First-principles data

Formula & System & Theory & Remark & Result \\
\hline
Cu at the Ir(111)/α-Al₂O₃(0001) coincidence interface with Al-terminated α-Al₂O₃ & 1 solute per 0.77 nm², 3:1 surface unit cell match, twist angle 30°, Al₂O₃ strain -1.1% and -1.1% & r²SCAN & this method missed its lab check; an idealized interface, with no sites tried inside the Al2O3; the cell's two interfaces act on each other across the thin layer & Rice-Wang strengthening energy per solute atom (positive = strengthening, negative = embrittling), solute remaining on the Ir surface 0.06 eV; change in the Griffith work of interfacial separation due to the solute (solute on the Ir fracture surface) 0.01 J/m² \\
Ga at the Cu(111)/α-quartz SiO₂(0001) coincidence interface with O-terminated SiO₂ & 1 solute per 0.66 nm², 4:1 surface unit cell match, twist angle 0°, SiO₂ strain 2.8% and 2.8% & PBEsol & the same calculation in r2SCAN missed its lab check; an idealized interface, with no sites tried inside the SiO2; the conductor would break within itself first; the bare oxygen-rich face may have a lower form & Rice-Wang strengthening energy per solute atom (positive = strengthening, negative = embrittling), solute remaining on the Cu surface -0.09 eV \\
S segregant at the Ta-terminated Mo(110)/WC-type TaN(0001) coincidence interface & 1 solute per 1.05 nm², 15:14 surface unit cell match, twist angle 0.4°, TaN strain 1.4% and -0.7% & RPBE & the same calculation in r2SCAN missed its lab check; an idealized interface, with no sites tried inside the TaN & Rice-Wang strengthening energy per solute atom (positive = strengthening, negative = embrittling), solute remaining on the Mo surface -3.74 eV \\
H_i at the (011) twin in C54 TiSi₂ & one solute atom per 1.13 nm², Miller indices for the setting with short a, intermediate b and long c & PBEsol & not checked against measurements; the fracture surfaces are metastable; may depend strongly on the coverage & change in ideal work of separation per segregant atom, Rice-Wang thermodynamic model, segregant remaining at its as-fractured site (negative if embrittling) -0.57 eV \\
Mo(110)/double-layer graphene coincidence interface containing Nb & solute coverage of one atom per 1.12 nm², surface unit cells matched 16:22, relative rotation 6.2°, -0.1% and -2.6% strain on graphene & rev-vdW-DF2 & the same calculation in r2SCAN missed its lab check; an idealized interface, with no sites tried inside the graphene & Rice-Wang strengthening energy per solute atom (positive = strengthening, negative = embrittling), solute remaining on the Mo surface 0.31 eV \\
S_Al at the coincidence-site-lattice interface between Al-terminated θ-CuAl₂(001) and N-terminated WC-type TaN(0001) & 1 solute per 1.08 nm², 3:15 surface unit cell match, twist angle 15°, TaN strain 0.1% and -3.7% & PBEsol & the same calculation in r2SCAN missed its lab check; an idealized interface, with no sites tried inside the TaN; the fracture surfaces are metastable; may depend strongly on the coverage; the conductor would break within itself first & Rice-Wang ΔW_sep per solute, solute retained on the cleaved CuAl₂ surface (< 0 embrittling) -1.49 eV \\
Zn substituting for Ni at the Σ9 (221)[1-10] symmetric tilt grain boundary in CsCl-type NiAl & one solute atom per 0.74 nm² & RPBE & not checked against measurements; the cut leaves faces that lie above the crystal's plain ones & Rice-Wang ΔW_sep per solute, most favorable free-surface site on either side of the fracture (< 0 embrittling) -0.86 eV \\
Nb at the coincidence interface of Ru(0001) with β-Si₃N₄(0001) & 1 solute per 1.58 nm², 25:3 surface unit cell match, twist angle 30°, Si₃N₄ strain 2.6% and 2.6% & RPBE & the same calculation in r2SCAN missed its lab check; an idealized interface, with no sites tried inside the Si3N4; the fracture surfaces are metastable & Rice-Wang strengthening energy per solute atom (positive = strengthening, negative = embrittling), solute remaining on the Ru surface 0.64 eV \\
C at the bcc W Σ19 (116)[1-10] symmetric tilt boundary & 1 solute atom per 0.62 nm² & PBEsol & only its sign in r2SCAN was checked against measurements & Rice-Wang ΔW_sep per solute, most favorable free-surface site on either side of the fracture (< 0 embrittling) -0.64 eV \\
Mg-segregated Mo(110)/TiN(001) coincidence interface & 1 solute per 0.84 nm², 12:10 surface unit cell match, twist angle 26.2°, TiN strain -1.9% and -4.1% & PBEsol & the same calculation in r2SCAN missed its lab check; an idealized interface, with no sites tried inside the TiN; the fracture surfaces are metastable & Rice-Wang ΔW_sep per solute, solute retained on the cleaved TiN surface (< 0 embrittling) 1.04 eV \\
Sn substituting for Cu at the coincidence interface of Al-terminated θ-CuAl2(001) with TiN(001) & one solute atom per 0.72 nm², matched at 1:4 surface cells, rotated by 0°, TiN strained by 0.3% and 0.3% & PBEsol & the same calculation in r2SCAN missed its lab check; an idealized interface, with no sites tried inside the TiN & Rice-Wang ΔW_sep per solute, solute retained on the cleaved CuAl₂ surface (< 0 embrittling) -1.43 eV \\
zirconium at the Σ13 (510)[001] symmetric tilt boundary of face-centered cubic Cu & 1 solute atom per 0.98 nm² & RPBE & only its sign in r2SCAN was checked against measurements & Rice-Wang ΔW_sep per solute, most favorable free-surface site on either side of the fracture (< 0 embrittling) 1.30 eV \\
Ga at the Σ3 (111)[1-10] symmetric tilt grain boundary in bcc Mo & one solute atom per 0.69 nm² & PBEsol & only its sign in r2SCAN was checked against measurements & change in ideal work of separation per segregant atom, Rice-Wang thermodynamic model, segregant remaining at its as-fractured site (negative if embrittling) -0.09 eV \\
interstitial B at the (211) twin boundary in C11b MoSi₂ & 1 solute atom per 0.85 nm² & RPBE & not checked against measurements & Rice-Wang ΔW_sep per solute, most favorable free-surface site on either side of the fracture (< 0 embrittling) -0.74 eV \\
θ-CuAl₂ with Ag substituted on Cu sites at the (112)[1-10] symmetric tilt grain boundary & 1 solute atom per 0.83 nm² & r²SCAN & not checked against measurements; the fracture surfaces are metastable & Rice-Wang ΔW_sep per solute, most favorable free-surface site on either side of the fracture (< 0 embrittling) -0.33 eV; W_sep(segregated) − W_sep(clean), solute at the lowest-energy site on either fracture surface -0.06 J/m²; free-surface segregation energy ΔE_seg^FS in CuAl₂, relative to the solute on a substitutional bulk site, for the most stable site on either fracture surface (negative = segregation favored) -0.77 eV \\
N at the coincidence interface of Cu(111) with N-terminated wurtzite AlN(000-1) & 1 solute per 0.72 nm², 13:9 surface unit cell match, twist angle 13.9°, AlN strain -2.2% and -2.2% & r²SCAN & this method missed its lab check; an idealized interface, with no sites tried inside the AlN; the cell's two interfaces act on each other across the thin layer; the fracture surfaces are metastable; the conductor would break within itself first & Rice-Wang strengthening energy per solute atom (positive = strengthening, negative = embrittling), solute remaining on the Cu surface -0.40 eV; change in the Griffith work of interfacial separation due to the solute (solute on the Cu fracture surface) -0.09 J/m² \\